CaHo2S4 (Pnma): theory against experiment

Density. Calculations give 5.06 g/cm³ with r2SCANh and 5.05 g/cm³ with DFT-r2SCAN. Measurements give 5.1 g/cm³ (orthorhombic).